Computed values

Compound; Symmetry; Functional; Result
YIn₂AlN₄; Pmm2; HISS; effective mass of electrons 0.25 m0
SrNbP₂O₈; C2/m; r2SCAN+D3(BJ)-ATM; D(E) averaged from about 0.4 eV below to about 0.4 eV above E_F 0.370 states/eV per atom